Simulation summary

1. one Rh adatom at the triangular-microfaceted B step of the Ag(111) surface: r2SCAN+rVV10 (remark: the adatom is metastable, as it's lower once it enters or rearranges the surface) minimum Ag distance at the step's foot 2.62 Å, q_Bader at the step foot -0.16 e, absolute value of the Hirshfeld magnetic moment at the step's foot 0.92 μB